Calculated properties

Formula	Case	Functional	Remark	Result
SiO2 (amorphous, Si-CH3 coverage 4.1 nm⁻²)	etch step (*O)3Si(CH3) + HF(g) + HF(g) → (*O)3SiF + CH4(g) + HF(g) (HF replacing CH3, with a second HF as the proton's relay), at the Si atom initially coordinated to three O at 1.61, 1.64 and 1.66 Å and one C at 1.84 Å, breaking the 1.84 Å bond, 1.45 nm² supercell	r²SCAN+rVV10	one patch of a glass that a learned potential made; one site of one small amorphous model	highest occupied level of the slab (before the step, relative to vacuum) -7.25 eV; lowest unoccupied level of the slab (before the step, relative to vacuum) -1.11 eV; change in the cell's outward dipole (at the transition state, from the surface before the step) -0.38 e Å
H-Si(111) surface with each top Si atom singly terminated	etch step (*Si)SiH(OH)2 + HF(g) → *SiH + SiHF(OH)2(g) (HF breaking the last Si-Si back bond), simulation cell of 1.15 nm²	r²SCAN+rVV10	its k-points omit Γ, so the gap may be too wide	highest occupied level of the slab (before the step, relative to vacuum) -4.89 eV; lowest unoccupied level of the slab (before the step, relative to vacuum) -3.46 eV; highest occupied level of the slab (after the step, with any gaseous product gone, relative to vacuum) -5.05 eV